1. B1 strontium telluride: r2SCAN+rVV10 and r2SCAN electron Frohlich coupling 1.41, electron polaron binding 30 meV, electron polaron mass 0.47 m_e, hole Frohlich coupling 1.64, hole polaron binding 35 meV, hole polaron mass 0.85 m_e
2. kaolinite (Al₂H₄O₉Si₂): r2SCAN+rVV10 and r2SCAN electron Frohlich coupling 2.05, electron polaron binding 188 meV, electron polaron mass 0.72 m_e, mean longitudinal polar phonon 89 meV